Relaxed structures from a DFT study of interstitial O near the interface of amorphous HfO2 on amorphous InGaZnO4

They can include metastable forms and reference structures, such as a clean host or a free molecule. Learned potentials proposed many of the starting structures, and made any amorphous part.

A periodic cell (Ga20Hf40In20O161Zn20, charge -2), relaxed in r2SCAN:
261
Lattice="11 0 0 0 11 0 0 0 26.3517" pbc="T T T"
O 7.905 1.06 0.037
O 6.074 8.384 0.081
In 1.735 9.3 0.245
O 4.378 5.702 0.417
O 5.189 0.077 0.451
Ga 0.846 4.332 0.706
O 3.458 8.261 0.659
O 10.341 5.568 0.846
In 9.576 2.128 0.934
Zn 5.248 2.021 1.01
O 0.234 7.933 1.113
O 7.621 9.793 1.513
Zn 6.988 7.5 1.594
O 7.185 5.426 1.693
In 4.852 9.573 1.829
O 0.746 10.283 1.832
In 1.88 1.036 1.922
In 9.694 9.558 1.875
O 0.715 2.821 1.953
O 1.838 5.362 1.956
Zn 7.29 0.605 2.091
O 3.655 2.154 2.18
Ga 8.998 5.516 2.24
In 3.66 6.588 2.215
O 6.644 2.422 2.343
O 8.803 7.472 2.273
Ga 0.682 6.773 2.488
O 9.284 0.805 2.638
O 9.225 3.654 2.645
O 5.377 7.757 2.775
O 3.201 10.448 2.822
Zn 2.965 3.775 2.9
Zn 6.23 4.204 2.961
O 2.017 7.832 3.12
O 4.516 4.894 3.424
O 5.846 10.864 3.394
O 10.465 5.939 3.623
Ga 1.613 9.616 3.589
Zn 4.232 0.941 3.721
In 0.105 3.84 3.796
Zn 8.168 2.468 3.898
O 10.372 9.282 3.927
O 1.216 0.629 4.08
O 7.693 6.008 4.509
In 9.152 7.611 4.543
In 10.194 0.367 4.625
O 1.997 4.027 4.566
In 5.806 7.225 4.764
Ga 6.834 10.412 4.857
O 6.758 3.328 5.002
O 3.684 6.819 4.953
O 7.324 8.688 4.971
O 8.164 0.726 5.218
O 10.181 2.655 5.211
O 3.729 1.757 5.377
O 2.082 9.45 5.431
In 3.697 4.789 5.54
Ga 7.296 4.847 5.893
In 2.017 0.658 6.091
Zn 5.401 2.227 6.088
Ga 3.013 8.025 6.124
O 5.965 0.13 6.331
O 5.676 5.649 6.321
O 9.929 7.549 6.508
O 10.98 10.753 6.524
O 4.778 8.502 6.697
Zn 0.397 8.819 6.837
Ga 10.623 3.114 6.958
Ga 7.724 1.025 7.09
O 8.339 4.938 7.416
O 1.854 7.482 7.435
O 0.055 4.825 7.48
Ga 4.868 10.172 7.473
O 0.987 1.97 7.612
O 3.291 4.485 7.563
O 6.457 2.297 7.71
Ga 9.74 6.167 7.671
Zn 5.612 7.015 7.719
O 3.127 10.747 7.704
O 9.185 2.214 7.783
Zn 1.759 5.626 8.037
O 8.459 10.629 8.05
In 10.388 0.444 8.462
O 7.241 7.309 8.716
In 7.814 3.509 8.947
O 0.546 9.571 8.922
O 5.738 10.433 9.054
Zn 2.034 2.296 9.159
Ga 4.217 4.536 9.229
O 4.537 6.455 9.221
Ga 2.347 10.023 9.242
In 7.56 9.246 9.282
Zn 5.498 1.403 9.45
O 10.216 6.769 9.418
O 3.937 2.686 9.576
O 3.628 8.912 9.94
O 6.095 4.495 10.028
O 2.432 5.37 10.055
Ga 10.862 8.418 10.228
O 2.172 0.505 10.277
O 7.153 2.006 10.293
O 10.058 0.99 10.446
Ga 3.167 7.13 10.444
In 6.343 6.576 10.545
O 9.033 4.026 10.651
O 9.211 9.142 10.743
Ga 9.653 5.748 10.866
O 1.305 2.771 10.957
O 1.441 7.824 11.054
O 6.39 8.742 11.102
Ga 4.835 9.844 11.098
O 5.041 0.647 11.335
In 8.259 0.646 11.368
Zn 0.639 0.638 11.534
In 3.39 1.846 11.586
Ga 1.716 4.436 11.572
Zn 6.778 3.354 11.715
O 8.188 6.487 11.702
O 4.517 6.713 11.855
O 0.077 5.291 11.956
O 3.453 3.923 12.173
In 9.904 3.177 12.444
O 0.595 9.956 12.505
In 8.156 8.574 12.567
O 3.946 9.325 12.709
O 7.972 2.2 12.894
Ga 4.443 5.218 12.904
Ga 1.39 8.352 12.905
O 7.581 10.582 12.996
O 10.795 1.478 13.223
O 6.167 4.501 13.163
O 10.63 7.506 13.309
O 2.755 1.051 13.396
Zn 5.238 8.117 13.391
O 2.118 6.649 13.507
O 1.17 3.852 13.626
Zn 7.77 5.793 13.688
O 6.927 7.518 13.834
O 9.433 4.611 13.975
O 9.756 8.452 14.026
Zn 10.444 10.421 13.981
Hf 0.336 5.633 14.171
Zn 3.29 10.323 14.199
Hf 1.419 2.05 14.466
Hf 7.374 0.959 14.575
O 4.298 5.516 14.752
O 1.865 8.799 14.814
O 5.624 2.251 15.057
O 4.653 8.27 15.324
O 8.963 10.906 15.252
Hf 5.716 4.225 15.38
Hf 3.018 7.096 15.359
O 0.665 0.253 15.513
O 8.41 2.374 15.712
O 7.381 5.207 15.665
O 6.074 10.838 15.756
O 2.856 2.586 15.874
O 0.086 2.75 15.95
O 1.697 5.567 15.886
O 10.256 6.001 15.893
O 3.345 10.728 16.094
Hf 9.201 4.248 16.17
Hf 9.959 1.125 16.506
Hf 4.515 1.267 16.526
Hf 1.288 9.701 16.739
Hf 5.835 9.038 16.76
O 7.503 8.021 16.92
O 2.382 7.812 17.199
O 10.8 8.226 17.168
O 5.413 4.264 17.325
Hf 1.761 3.337 17.483
Hf 0.596 6.382 17.467
O 10.882 4.323 17.654
O 10.457 10.584 17.778
O 8.316 4.602 17.944
O 5.072 7.382 17.878
O 5.848 1.462 18.045
Hf 6.743 6.088 18.122
Hf 9.027 8.726 18.134
O 9.327 1.946 18.271
O 3.472 2.277 18.279
O 2.233 10.246 18.369
O 5.106 9.896 18.528
O 7.944 10.379 18.534
O 2.109 5.123 18.584
O 1.028 1.98 18.691
Hf 3.54 8.487 19.022
Hf 5.224 3.21 19.152
O 8.112 7.161 19.195
Hf 9.815 3.736 19.283
O 10.586 6.129 19.319
Hf 9.677 0.393 19.615
Hf 6.309 0.236 19.74
Hf 2.558 0.836 19.689
O 5.834 5.288 19.682
O 1.665 7.761 19.723
O 9.973 8.96 19.959
O 6.848 2.502 20.167
O 4.563 1.26 20.378
Hf 1.375 5.751 20.39
O 8.625 4.749 20.512
O 0.519 0.154 20.603
O 3.01 9.918 20.619
O 9.694 2.171 20.74
O 0.398 4.026 20.727
O 4.271 7.579 20.652
O 4.165 3.819 20.787
O 8.111 0.149 20.897
Hf 9.251 6.648 20.91
Hf 0.781 9.115 21.049
O 2.267 1.989 21.388
O 5.99 9.908 21.44
Hf 4.67 5.708 21.585
Hf 7.542 3.534 21.745
O 0.144 7.007 21.758
Hf 0.371 2.225 21.87
O 7.92 7.81 21.851
O 2.547 5.924 21.991
Hf 4.127 2.323 22.322
O 6.51 5.196 22.269
Hf 4.186 9.218 22.259
Hf 7.912 9.763 22.38
O 2.079 8.679 22.602
O 10.087 9.535 22.557
O 4.035 0.216 22.837
O 8.941 5.596 22.837
O 6.162 2.419 22.872
O 5.09 7.373 23.082
O 8.735 2.858 23.241
O 4.149 4.279 23.207
O 0.605 0.798 23.438
O 0.411 3.385 23.51
Hf 1.523 6.958 23.462
Hf 7.244 6.715 23.559
O 8.521 0.098 23.992
O 7.251 8.761 24.093
O 3.26 2.11 24.288
Hf 9.681 4.411 24.346
Hf 10.4 10.398 24.376
O 3.972 9.257 24.498
O 6.125 0.307 24.559
Hf 7.323 1.987 24.576
O 0.086 6.008 24.593
O 2.948 6.332 24.693
Hf 4.125 0.233 24.873
O 5.892 5.826 24.875
O 0.614 8.609 24.881
Hf 1.195 2.043 24.996
Hf 3.986 4.336 25.176
O 8.486 6.367 25.225
Hf 4.586 7.406 25.32
O 8.189 3.641 25.552
O 5.549 3.055 25.728
Hf 7.269 10.02 25.783
O 10.8 0.775 25.904
O 10.714 3.309 25.905
Hf 10.149 7.261 25.874
O 9.3 9.24 25.894
O 2.231 3.688 25.985
O 2.381 0.374 26.096
Zn 6.804 4.809 26.269

A periodic cell (Ga20Hf40In20O161Zn20), relaxed in r2SCAN:
261
Lattice="11 0 0 0 11 0 0 0 26.3517" pbc="T T T"
O 7.864 1.023 0.053
O 6.061 8.38 0.107
In 1.731 9.29 0.247
O 5.17 0.072 0.461
O 4.397 5.69 0.455
Ga 0.89 4.331 0.719
O 3.448 8.248 0.681
In 9.514 2.173 0.876
O 10.386 5.589 0.911
Zn 5.238 2.011 0.999
O 0.212 7.955 1.122
O 7.618 9.772 1.535
Zn 6.983 7.506 1.617
O 7.185 5.427 1.715
In 4.839 9.564 1.829
O 0.746 10.291 1.841
In 1.881 1.04 1.907
In 9.695 9.576 1.852
O 0.766 2.848 1.99
O 1.851 5.365 1.988
Zn 7.272 0.599 2.064
O 3.66 2.149 2.19
In 3.646 6.591 2.23
O 6.63 2.43 2.347
Ga 8.998 5.515 2.256
O 8.796 7.464 2.305
Ga 0.651 6.761 2.475
O 9.268 0.842 2.61
O 9.225 3.659 2.649
O 5.365 7.753 2.797
O 3.195 10.44 2.837
Zn 2.948 3.759 2.917
Zn 6.178 4.214 2.917
O 1.978 7.828 3.132
O 5.838 10.874 3.384
O 4.491 4.881 3.474
Ga 1.593 9.617 3.57
Zn 4.219 0.936 3.715
O 10.455 5.935 3.653
In 0.104 3.851 3.789
Zn 8.125 2.479 3.851
O 10.336 9.315 3.918
O 1.218 0.647 4.074
In 9.122 7.634 4.517
In 10.181 0.411 4.569
O 1.987 4.012 4.598
O 7.658 6.035 4.553
In 5.788 7.237 4.783
Ga 6.829 10.424 4.838
O 3.669 6.844 4.942
O 6.748 3.328 5.013
O 7.298 8.702 4.984
O 8.15 0.746 5.192
O 10.191 2.656 5.195
O 3.723 1.76 5.376
O 2.032 9.454 5.427
In 3.631 4.837 5.568
Ga 7.247 4.853 5.904
In 1.997 0.66 6.072
Zn 5.402 2.212 6.057
Ga 2.978 8.036 6.11
O 5.952 0.144 6.306
O 5.617 5.636 6.33
O 9.913 7.563 6.469
O 10.936 10.79 6.465
O 4.74 8.515 6.683
Zn 0.385 8.845 6.75
Ga 10.632 3.092 6.937
Ga 7.725 1.059 7.055
O 0.069 4.806 7.409
O 8.324 4.949 7.402
O 1.814 7.46 7.391
Ga 4.846 10.194 7.443
O 0.991 1.957 7.595
O 3.261 4.527 7.593
Ga 9.765 6.137 7.571
O 6.456 2.321 7.676
Zn 5.487 7.002 7.731
O 3.109 10.755 7.678
O 9.176 2.23 7.757
O 8.427 10.658 8.015
Zn 1.724 5.649 8.115
In 10.375 0.423 8.411
O 7.132 7.342 8.649
O 0.58 9.583 8.782
In 7.785 3.524 8.93
O 5.715 10.483 9.013
Zn 2.051 2.266 9.137
In 7.517 9.257 9.205
Ga 2.357 10.014 9.242
Ga 4.185 4.548 9.279
O 4.47 6.455 9.273
O 10.264 6.699 9.316
Zn 5.498 1.435 9.427
O 3.943 2.689 9.52
O 3.666 8.923 9.921
O 6.075 4.521 9.997
Ga 10.868 8.379 10.016
O 2.323 5.454 10.113
O 2.198 0.492 10.27
O 7.146 2.029 10.275
O 10.107 1.02 10.356
In 6.3 6.64 10.536
Ga 3.132 7.18 10.526
O 9.268 9.169 10.492
O 8.92 4.024 10.667
Ga 9.576 5.745 10.769
O 1.382 2.761 10.935
O 1.41 8.022 10.979
O 6.452 8.854 11.064
Ga 4.87 9.903 11.058
O 5.082 0.709 11.327
In 8.336 0.758 11.318
Zn 0.657 0.8 11.516
O 8.152 6.588 11.477
In 3.419 1.886 11.573
Ga 1.682 4.424 11.636
Zn 6.728 3.443 11.71
O 10.924 5.198 11.911
O 4.539 6.794 11.903
O 3.521 3.991 12.006
In 8.486 8.502 12.378
In 9.716 3.362 12.605
O 0.454 10.148 12.566
O 4.034 9.461 12.689
O 7.893 2.236 12.905
Ga 4.438 5.245 12.897
Ga 1.125 8.474 12.853
O 10.411 7.627 13.02
O 8.187 10.591 12.969
O 10.759 1.693 13.217
O 6.082 4.465 13.212
O 2.689 1.166 13.38
O 2.021 6.805 13.354
Zn 5.327 8.277 13.375
O 1.293 4.057 13.584
O 7.099 7.94 13.759
Zn 10.252 10.787 13.863
Hf 0.169 5.922 13.973
Zn 3.221 10.421 14.123
O 9.615 4.598 14.296
Hf 1.411 2.262 14.446
Hf 7.419 0.996 14.609
O 4.172 5.502 14.749
O 1.853 8.901 14.749
O 5.685 2.304 15.074
Zn 7.925 7.071 15.148
Hf 2.941 7.16 15.229
Hf 5.729 4.306 15.326
O 9.88 7.006 15.304
O 4.688 8.215 15.286
O 8.972 10.893 15.349
O 0.688 0.338 15.531
O 8.415 2.364 15.743
O 6.092 10.86 15.689
O 1.341 5.907 15.764
O 2.843 2.659 15.89
O 7.318 5.368 15.899
O 0.097 2.77 16.001
O 3.404 10.755 16.049
Hf 9.266 4.167 16.3
Hf 4.529 1.333 16.502
Hf 10.012 1.103 16.564
O 9.832 6.249 16.564
O 7.605 8.264 16.729
Hf 5.802 9.084 16.724
Hf 1.381 9.783 16.683
O 2.526 7.836 17.15
O 5.37 4.168 17.308
O 10.968 8.352 17.269
Hf 1.752 3.302 17.544
Hf 0.729 6.514 17.635
O 10.922 4.369 17.663
O 5.222 7.361 17.872
O 10.473 10.619 17.86
O 5.834 1.406 18.036
O 8.308 4.469 18.051
Hf 9.093 8.734 18.135
Hf 6.735 5.955 18.164
O 9.377 2.005 18.29
O 3.457 2.223 18.284
O 2.301 10.248 18.351
O 5.125 9.857 18.529
O 2.158 5.11 18.585
O 8 10.373 18.603
O 1.023 1.959 18.752
Hf 3.593 8.445 19.007
O 8.124 7.137 19.087
Hf 5.2 3.147 19.151
Hf 9.858 3.799 19.349
O 10.615 6.035 19.395
Hf 9.656 0.46 19.633
O 1.657 7.676 19.62
Hf 2.569 0.79 19.698
O 5.854 5.163 19.716
Hf 6.317 0.205 19.763
O 9.984 8.763 20.001
O 6.834 2.418 20.154
O 4.553 1.217 20.382
Hf 1.427 5.693 20.456
O 0.476 0.098 20.619
O 8.65 4.772 20.598
O 4.27 7.5 20.636
O 2.994 9.839 20.608
O 9.669 2.213 20.79
O 4.13 3.78 20.801
O 0.482 3.975 20.772
O 8.119 0.147 20.945
Hf 9.27 6.71 20.907
Hf 0.798 9.059 21.032
O 2.266 1.913 21.416
O 5.978 9.883 21.437
Hf 4.685 5.652 21.622
Hf 7.529 3.473 21.711
O 0.199 6.978 21.77
O 7.857 7.799 21.825
Hf 0.381 2.18 21.891
O 2.577 5.907 22.053
Hf 4.118 2.284 22.333
O 6.535 5.149 22.296
Hf 4.182 9.177 22.263
Hf 7.901 9.744 22.396
O 2.078 8.659 22.603
O 10.065 9.493 22.575
O 4.028 0.166 22.839
O 6.152 2.366 22.861
O 8.999 5.696 22.897
O 5.092 7.346 23.091
O 4.166 4.243 23.231
O 8.678 2.904 23.276
O 0.61 0.769 23.462
O 0.39 3.352 23.525
Hf 1.531 6.951 23.501
Hf 7.26 6.692 23.557
O 8.515 0.087 24.009
O 7.274 8.722 24.119
O 3.251 2.065 24.291
Hf 9.688 4.402 24.355
Hf 10.39 10.386 24.376
O 3.953 9.22 24.513
O 6.114 0.268 24.56
Hf 7.279 1.977 24.592
O 0.103 5.989 24.637
O 2.958 6.308 24.732
Hf 4.113 0.199 24.872
O 5.899 5.804 24.889
O 0.613 8.594 24.891
Hf 1.197 2.034 25.012
Hf 4.02 4.327 25.201
O 8.475 6.297 25.301
Hf 4.592 7.387 25.334
O 5.577 3.02 25.71
O 8.254 3.565 25.652
Hf 7.268 9.999 25.79
O 10.772 0.796 25.916
O 10.758 3.34 25.928
Hf 10.144 7.246 25.889
O 9.3 9.229 25.914
O 2.276 3.655 26.015
O 2.368 0.354 26.111
Zn 6.909 4.854 26.251

A periodic cell (Ga20Hf40In20O161Zn20), relaxed in r2SCAN:
261
Lattice="11 0 0 0 11 0 0 0 26.3517" pbc="T T T"
O 7.886 1.044 0.062
O 6.058 8.398 0.106
In 1.725 9.312 0.239
O 4.386 5.708 0.441
O 5.182 0.091 0.472
Ga 0.878 4.34 0.713
O 3.441 8.266 0.672
In 9.548 2.159 0.892
O 10.386 5.601 0.896
Zn 5.231 2.029 0.998
O 0.206 7.967 1.125
O 7.63 9.779 1.536
Zn 6.981 7.504 1.597
O 7.185 5.43 1.689
In 4.838 9.571 1.822
In 1.882 1.046 1.904
In 9.695 9.559 1.864
O 0.741 10.299 1.853
O 0.746 2.844 1.981
O 1.846 5.367 1.988
Zn 7.267 0.604 2.059
O 3.655 2.16 2.197
Ga 8.998 5.52 2.24
In 3.639 6.604 2.206
O 8.784 7.461 2.321
O 6.615 2.429 2.364
Ga 0.651 6.769 2.475
O 9.222 3.67 2.645
O 9.254 0.868 2.651
O 5.36 7.754 2.787
O 3.196 10.453 2.835
Zn 2.947 3.78 2.899
Zn 6.186 4.221 2.894
O 1.982 7.831 3.13
O 5.843 10.867 3.392
O 4.504 4.889 3.467
Ga 1.606 9.622 3.575
Zn 4.228 0.945 3.714
O 10.46 5.938 3.651
Zn 8.132 2.462 3.842
In 0.096 3.846 3.79
O 10.325 9.305 3.934
O 1.21 0.645 4.093
O 7.66 6.004 4.544
In 9.122 7.613 4.534
In 10.182 0.391 4.599
O 1.985 4.007 4.585
In 5.784 7.198 4.757
Ga 6.829 10.394 4.842
O 6.774 3.285 5.04
O 3.663 6.827 4.952
O 7.286 8.668 4.997
O 8.159 0.698 5.224
O 10.19 2.662 5.214
O 3.728 1.753 5.387
O 2.049 9.456 5.429
In 3.64 4.812 5.55
Ga 7.26 4.827 5.903
In 2 0.658 6.083
Zn 5.416 2.188 6.063
Ga 2.975 8.029 6.11
O 5.952 0.114 6.315
O 5.624 5.608 6.319
O 9.897 7.545 6.5
O 10.956 10.758 6.508
O 4.735 8.496 6.694
Zn 0.369 8.818 6.806
Ga 10.614 3.105 6.957
Ga 7.716 1.015 7.073
O 8.318 4.925 7.415
O 1.811 7.468 7.407
Ga 4.84 10.171 7.449
O 0.034 4.813 7.485
O 0.976 1.962 7.61
O 3.247 4.497 7.568
Ga 9.723 6.155 7.648
O 6.443 2.271 7.704
Zn 5.519 6.986 7.703
O 3.102 10.742 7.693
O 9.171 2.2 7.764
Zn 1.724 5.638 8.085
O 8.432 10.631 8.055
In 10.375 0.424 8.435
O 7.166 7.293 8.654
In 7.788 3.482 8.932
O 0.538 9.562 8.892
O 5.706 10.427 9.026
Zn 2.001 2.298 9.171
Ga 4.177 4.525 9.238
O 4.472 6.441 9.225
In 7.506 9.219 9.209
Ga 2.332 10.016 9.239
Zn 5.485 1.4 9.447
O 10.193 6.767 9.39
O 3.914 2.676 9.55
O 6.065 4.473 9.972
O 3.593 8.897 9.955
O 2.373 5.387 10.094
Ga 10.835 8.427 10.204
O 2.158 0.495 10.271
O 7.151 1.979 10.286
O 10.089 0.985 10.398
In 6.28 6.565 10.501
Ga 3.116 7.128 10.501
O 8.996 3.995 10.617
O 9.17 9.151 10.63
Ga 9.595 5.728 10.815
O 1.322 2.778 10.966
O 6.392 8.754 11.045
O 1.376 7.874 11.096
Ga 4.831 9.84 11.086
O 5.028 0.647 11.308
In 8.322 0.674 11.351
Zn 0.65 0.667 11.536
In 3.388 1.855 11.578
O 8.092 6.442 11.587
Zn 6.809 3.367 11.71
Ga 1.691 4.439 11.653
O 10.993 5.259 11.922
O 4.512 6.732 11.851
O 3.476 3.928 12.142
In 8.181 8.528 12.445
In 9.901 3.23 12.465
O 0.385 9.935 12.453
O 4.008 9.364 12.718
O 7.987 2.188 12.875
Ga 4.461 5.221 12.887
Ga 1.378 8.445 12.96
O 7.782 10.541 12.958
O 6.187 4.526 13.136
O 10.822 1.533 13.196
O 9.855 7.305 13.232
O 2.709 1.055 13.367
O 2.076 6.695 13.438
Zn 5.279 8.149 13.43
O 1.162 3.951 13.608
Zn 7.791 5.83 13.736
O 6.997 7.578 13.809
O 9.393 4.581 14.002
Zn 10.462 10.597 13.964
Hf 0.197 5.788 14.133
O 10.842 7.95 14.116
Zn 3.374 10.392 14.216
Hf 1.45 2.154 14.463
Hf 7.428 0.945 14.579
O 4.284 5.521 14.72
O 2.018 8.91 14.772
O 5.674 2.254 15.029
O 9.033 10.863 15.245
Hf 3.008 7.111 15.303
O 4.699 8.235 15.334
Hf 5.699 4.229 15.376
O 0.718 0.281 15.504
O 8.441 2.318 15.711
O 7.364 5.199 15.686
O 6.138 10.832 15.732
O 1.633 5.657 15.819
O 2.891 2.637 15.857
O 0.106 2.751 15.942
O 10.184 5.98 15.934
O 3.427 10.763 16.114
Hf 9.204 4.222 16.197
Hf 10.008 1.113 16.525
Hf 4.566 1.307 16.532
Hf 1.329 9.707 16.733
Hf 5.858 9.043 16.767
O 7.531 8.037 16.911
O 2.409 7.828 17.16
O 10.826 8.236 17.154
O 5.389 4.22 17.311
Hf 0.6 6.383 17.449
Hf 1.78 3.325 17.5
O 10.899 4.307 17.656
O 10.494 10.58 17.793
O 5.103 7.381 17.891
O 8.315 4.579 17.963
O 5.883 1.452 18.05
Hf 6.762 6.086 18.122
Hf 9.052 8.725 18.134
O 9.364 1.957 18.27
O 3.495 2.263 18.273
O 2.264 10.237 18.362
O 5.136 9.885 18.544
O 7.983 10.385 18.541
O 2.123 5.125 18.556
O 1.056 1.953 18.684
Hf 3.568 8.473 19.014
Hf 5.241 3.201 19.158
O 8.125 7.156 19.186
Hf 9.831 3.756 19.301
O 10.597 6.104 19.322
Hf 9.688 0.406 19.618
Hf 6.327 0.226 19.748
Hf 2.584 0.821 19.687
O 5.852 5.266 19.674
O 1.685 7.75 19.703
O 9.991 8.904 19.972
O 6.865 2.491 20.172
O 4.582 1.256 20.38
Hf 1.394 5.745 20.378
O 8.649 4.763 20.545
O 0.523 0.142 20.608
O 3.019 9.905 20.619
O 9.703 2.179 20.748
O 0.436 4.01 20.723
O 4.287 7.571 20.657
O 4.176 3.814 20.79
O 8.13 0.14 20.906
Hf 9.268 6.676 20.909
Hf 0.806 9.102 21.038
O 2.284 1.971 21.387
O 5.998 9.909 21.454
Hf 4.683 5.701 21.585
Hf 7.545 3.531 21.74
O 0.17 7 21.755
Hf 0.391 2.216 21.863
O 7.911 7.812 21.854
O 2.561 5.914 21.989
Hf 4.136 2.317 22.323
O 6.521 5.195 22.277
Hf 4.195 9.211 22.258
Hf 7.915 9.762 22.389
O 2.09 8.67 22.605
O 10.082 9.532 22.573
O 4.04 0.21 22.843
O 6.169 2.409 22.881
O 8.963 5.631 22.866
O 5.097 7.373 23.096
O 4.162 4.273 23.213
O 8.724 2.879 23.255
O 0.618 0.798 23.45
O 0.412 3.38 23.513
Hf 1.539 6.945 23.451
Hf 7.255 6.714 23.561
O 8.521 0.108 24.009
O 7.269 8.75 24.116
O 3.266 2.106 24.297
Hf 9.699 4.407 24.34
Hf 10.405 10.406 24.371
O 3.966 9.254 24.513
O 6.125 0.294 24.573
Hf 7.32 1.978 24.577
O 0.103 6.007 24.606
O 2.96 6.323 24.704
Hf 4.126 0.229 24.872
O 5.898 5.825 24.886
O 0.616 8.618 24.887
Hf 1.205 2.055 24.997
Hf 4.009 4.339 25.178
O 8.49 6.342 25.267
Hf 4.586 7.406 25.318
O 8.245 3.594 25.608
O 5.575 3.058 25.732
Hf 7.277 10.011 25.788
O 10.795 0.804 25.918
O 10.75 3.342 25.921
Hf 10.158 7.264 25.866
O 9.305 9.246 25.908
O 2.266 3.678 26.012
O 2.38 0.374 26.115
Zn 6.863 4.819 26.243
